Formula	Space group	experimental value	Method	Result
Fe₅B₃ (213) surface	I4/mcm, No. 140	-	r2SCAN	surface formation energy 2.59 J/m²
Ti₂CaN₃	P3̄m1, No. 164	-	r2SCAN	mass per unit volume 4.58 g/cm3; energy above the convex hull of competing phases 14 meV/atom; atomization energy per atom 6.03 eV/atom; density of states at the Fermi level 0.28 per eV per atom
SrN₂	I4/mmm, No. 139	-	r²SCAN+rVV10	mass per unit volume 4.21 g/cm3; energy above the convex hull of competing phases -204 meV/atom; atomization energy per atom 4.58 eV/atom; density of states at the Fermi level 0.06 per eV per atom
sinoite (Si₂ON₂)	-	static permittivity 4.8 (ceramic, at 10 GHz)	r²SCAN+rVV10	static relative permittivity 5.9